When substitutional Ir on the Y site in C-type Y2O3 (lattice site of multiplicity 8 and Wyckoff letter a, bonded to 6 O, bond lengths averaging 2.28 Å) is calculated with DFT-r2SCAN (remark: this charge state isn't settled), the shortest Ir–O separation, defect charge -3 is 2.01 Å and the magnitude of the Ir displacement from its lattice site for defect charge -3 is 1.30 Å.
We ran DFT-r2SCAN on substitutional Ir on the Mg site in MgZnO2 (No. 26) (ordered alloy) (remark: this charge state isn't settled) and found that its shortest Ir–O separation, defect charge -1 is 1.93 Å and its magnitude of the Ir displacement from its lattice site for defect charge -1 is 0.75 Å.
When substitutional Ir on the Nb site in ζ-Nb2O5 is calculated with DFT-HSE06, the shortest Ir–O separation, defect charge +1 is 1.79 Å, the magnitude of the Ir displacement from its lattice site for defect charge +1 is 0.17 Å, the shortest Ir–O separation, defect charge 0 is 1.78 Å, the magnitude of the Ir displacement from its lattice site for defect charge 0 is 0.19 Å, the shortest Ir–O separation, defect charge -1 is 1.90 Å and the magnitude of the Ir displacement from its lattice site for defect charge -1 is 0.22 Å.